Computed values

Si dangling bond with three Si back-bonds in the near-interface region of Si(001) covered by HfO2, 0.6 Å into the Si from interface 1, the upper (001) face of Si against HfO2, total charge 0, reaction: Si• + H2 → Si-H + H by hybrid DFT (HSE06) (remark: one path at one site in one model; the released atom ends up bonded, not free; this method missed its lab check) -> barrier for the forward reaction 1.02 eV, reverse barrier 0.75 eV, E_FS − E_IS 0.27 eV